DFT results

According to r2SCAN+rVV10 with HSE06 band edges, the SnO₂(110) (P4₂/mnm)/BaF₂(110) (Fm3̄m) heterojunction has a VBM of SnO₂ relative to BaF₂ of 2.50 eV and a CBM of SnO₂ relative to BaF₂ of -3.48 eV.